Computed values

At the r²SCAN+rVV10//rev-vdW-DF2 level, the reaction Si3H8* → SiH3SiH2SiH2* + H* on Si-terminated TaSi2(10-12) precovered with 9.2 Cl per nm² (1.53 nm² cell) (remark: the same calculation in rev-vdW-DF2 missed its lab check on clean surfaces' barriers; the layer has a lower arrangement that the search missed; the surface itself rearranges; the layer rearranges into a higher form than its reference, and a lower one may exist; may include a further rebuilding of the surface; the layer is metastable; getting through the layer probably has a higher barrier) shows a saddle-point energy with respect to the gaseous reactant of 0.70 eV.
According to HSE, an As atom occupying a Si lattice site next to a Mg atom occupying a Si lattice site in 4H-SiC (P6₃mc) (in its lowest form at each charge) (remark: not checked against measurements) has a V_rel (q = +1, EF = VBM) of 9.3 Å^3, a trace of the relaxation volume tensor for q = +1, EF at the CBM of 9.7 Å^3, a dE_f/dε_∥ ((001) biaxial strain, tension positive, charge state +1, EF = E_VBM) of -232 meV/%, a strain derivative of the defect formation energy for uniaxial stress along [100] (tensile strain positive), charge state +1, EF at the VBM, minimum over defect orientations of -93 meV/% and a formation energy change per unit tensile strain under [100] uniaxial stress, highest value over orientations, q = +1, EF at the valence band maximum of -89 meV/%.
According to HSE06 on r²SCAN geometries, an O atom (bonded to 3 Ga at 1.81 to 1.96 Å) in a-GaZnO (Ga:Zn = 5:1) (defect-free, quenched sample 4) (remark: such values missed their lab check; a learned potential made the glass) has an oxygen-17 quadrupolar coupling C_Q of 5.44 MHz.
At the r²SCAN ΔSCF level, a Ga atom (with a share of the trapped electrons; neighbours O at 1.96, 1.97, 2.00 and 2.05 Å; nearest metal Ga at 2.50 Å; 1.79 Å from the defect) at an O vacancy (charge 0; the missing O was bonded to 3 Ga; nearest metals Ga at 1.4 Å, Ga at 1.8 Å, Ga at 2.2 Å, Ga at 3.4 Å and Ga at 3.4 Å) in a-InGaO (In:Ga = 1:5) (remark: not checked against measurements; a learned potential made the glass) shows a ΔBE(Ga 2p) relative to the Ga mean in the defect-free film of -0.39 eV.
According to rev-vdW-DF2, the reaction MoHCp(CO)3* → MoH(cyclo[CCHCHCHCH])(CO)3* + H* on Mo(110) precovered with 1.7 (Cp) per nm² (1.75 nm² cell) (remark: the barrier may be too high, as the path starts above the reactants' lowest state) has a r(C···H) of the scissile bond in the transition structure of 1.58 angstrom, an imaginary frequency of the transition state (magnitude, rigid slab) of 829 cm-1, a Bader charge on the adsorbate in the transition state (net) of -2.80 e and a zero-point energy correction to the forward activation energy of -0.16 eV.
According to RPBE on rescaled r²SCAN geometries, an isolated 1.19 nm thick (001) slab of Mo₂N (I4₁/amd) (18 atomic layers, 300 K, current along the less conductive in-plane <100> axis) (remark: not checked against measurements) has a width-normalised ballistic conductance for a chemical potential shift of -0.2 eV of 8.61 G₀/nm, a width-normalised ballistic conductance for a chemical potential shift of -0.1 eV of 8.05 G₀/nm, a width-normalised ballistic conductance for a chemical potential shift of +0.1 eV of 5.75 G₀/nm and a width-normalised ballistic conductance for a chemical potential shift of +0.2 eV of 6.84 G₀/nm.
According to optB88-vdW//rev-vdW-DF2, CH2CNH adsorbed on Ni/Si-terminated NiSi(010) (axes b < a < c) (remark: the same calculation in rev-vdW-DF2 missed its lab check on binding energies) has a ΔG of adsorption at 200 °C and a pressure of 10 Pa, harmonic adsorbate model of -1.36 eV, a ΔG of adsorption at 300 °C and a pressure of 10 Pa, harmonic adsorbate model of -1.07 eV and a ΔG of adsorption at 400 °C and a pressure of 10 Pa, harmonic adsorbate model of -0.79 eV.
According to RPBE//r²SCAN+rVV10, the etch step ClF3(g) → ClF2 (near the surface, with no covalent bond to it) + F (on 1 Se), where the ClF2 is held as an anion (ClF3 breaking its Cl-F bond) on monolayer WSe2 (1.51 nm² cell) (remark: not checked against measurements) has an energy barrier from the adsorbed reactants to the transition state of 0.04 eV, a transition-state energy relative to the separated reactants of 0.03 eV and a reverse barrier of 0.13 eV.
According to RPBE//r²SCAN+rVV10, the reaction H2O → OH* + H* (dissociative adsorption) on clean (111) surface of Al (1.10 nm² cell) (remark: r2SCAN+rVV10 missed its lab check on barriers) has an activation barrier from the adsorbed state of 0.74 eV, a transition-state energy relative to the separated reactants of 0.68 eV and a reverse barrier of 0.83 eV.
According to rev-vdW-DF2, the reaction HI* → H* + I* on Ru(0001) precovered with 1.3 dmpd per nm² (1.59 nm² cell, dmpd: 2,4-dimethylpentadienyl) (remark: this method missed its lab check on clean surfaces' barriers; an adsorbed state may be short-lived; the saddle is mainly another motion than the bond's breaking) has an activation energy from the adsorbed reactant of 0.24 eV.
According to r²SCAN, an interstitial Al atom in amorphous hydrogenated silicon carbonitride, a-SiCN:H, containing 21 at.% H (charge 0, mean over cells) (remark: not checked against measurements; the glass is a bond-switching model; the guest binds to a flaw of the glass in some cells) has a migration barrier over 10 Å from the lowest-energy site of 4.64 eV.
According to PBEsol on rescaled r²SCAN geometries, a free-standing 1.12 nm thick (110) film of W (Im-3m) (5 atomic layers, with 7 Cl atoms/nm² adsorbed in an ordered layer on the top face) (remark: this method missed its lab check on elements' work functions) has an average work function of the top and bottom surfaces of 4.62 eV.